Calculated properties

LAK + Landauer transport predicts that Ta at the Σ3 (112)[1-10] coherent twin boundary in bcc Mo (substituting for Mo, 1.37 solute atoms per nm²) (remark: the same calculation in r2SCAN missed its lab check on pure metals' clean boundaries; the solute hardly binds there; the solute's site lies off the boundary plane; may not be converged) has a ΔγGB (specific resistance change from the clean GB) of 0.042 fΩ m², a specific resistance of 0.718 fΩ m², a mean electron reflection probability of 45.3 % and a ballistic Landauer conductance per unit area of 0.6307 ×10¹⁵ S/m².
r²SCAN + Landauer transport gives F in the asymmetric (10 -6 -4 1)/(8 -6 -2 -9) boundary of a 70°-misoriented hcp Ru bicrystal (lowest arrangement found, 1.99 solute atoms per nm²) (remark: this method missed its lab check on pure metals' clean boundaries; the solute changed the boundary's structure) a ΔγGB (specific resistance change from the clean GB) of 0.179 fΩ m², a specific resistance of 0.939 fΩ m², a R̄ (incident from (10 -6 -4 1) grain) of 57.1 %, a R̄ (incident from (8 -6 -2 -9) grain) of 62.3 % and a ballistic Landauer conductance per unit area of 0.6360 ×10¹⁵ S/m².
LAK + Landauer transport predicts that chlorine at a Σ5 (001) twist grain boundary in face-centered cubic copper (substituting for Cu, 3.13 solute atoms per nm²) (remark: the same calculation in r2SCAN missed its lab check on pure metals' clean boundaries; the solute changed the boundary's structure; may not be converged) has a ΔγGB (specific resistance change from the clean GB) of 0.434 fΩ m², a specific resistance of 0.590 fΩ m², a mean electron reflection probability of 39.4 % and a ballistic Landauer conductance per unit area of 0.6679 ×10¹⁵ S/m².